1. Lu3PbC in Pm-3m: GGA-PBEsol Poisson's ratio (Voigt–Reuss–Hill average) 0.196, polycrystalline longitudinal elastic wave velocity vl 3.955 km/s, speed of sound (shear waves, polycrystal) 2.432 km/s, Debye temperature from elastic wave velocities 289.5 K
2. CaLaGa4 in F-43m: GGA-PBEsol Poisson's ratio (Voigt–Reuss–Hill average) 0.278, polycrystalline longitudinal elastic wave velocity vl 4.206 km/s, speed of sound (shear waves, polycrystal) 2.334 km/s, Debye temperature from elastic wave velocities 283.0 K
3. Mg4La4CdHg3In4 in P-43m: HSE Poisson's ratio (Voigt–Reuss–Hill average) 0.369, polycrystalline longitudinal elastic wave velocity vl 3.104 km/s, speed of sound (shear waves, polycrystal) 1.413 km/s, Debye temperature from elastic wave velocities 159.4 K
4. IrRh7 in No. 225: HSE Poisson's ratio (Voigt–Reuss–Hill average) 0.248, polycrystalline longitudinal elastic wave velocity vl 6.305 km/s, speed of sound (shear waves, polycrystal) 3.651 km/s, Debye temperature from elastic wave velocities 506.1 K
5. ordered Zn0.25Cd0.75Te in No. 221: GGA-PBEsol Poisson's ratio (Voigt–Reuss–Hill average) 0.328, polycrystalline longitudinal elastic wave velocity vl 3.477 km/s, speed of sound (shear waves, polycrystal) 1.760 km/s, Debye temperature from elastic wave velocities 198.3 K
6. Ru5Sn2Si in No. 139: GGA-PBEsol (remark: doubtful) Poisson's ratio (Voigt–Reuss–Hill average) 0.394, polycrystalline longitudinal elastic wave velocity vl 5.151 km/s, speed of sound (shear waves, polycrystal) 2.158 km/s, Debye temperature from elastic wave velocities 296.1 K
7. LaAuCu4 in No. 216: r²SCAN Poisson's ratio (Voigt–Reuss–Hill average) 0.376, polycrystalline longitudinal elastic wave velocity vl 3.887 km/s, speed of sound (shear waves, polycrystal) 1.731 km/s, Debye temperature from elastic wave velocities 231.7 K
8. YWF6 in Fm-3m: GGA-PBEsol Poisson's ratio (Voigt–Reuss–Hill average) 0.381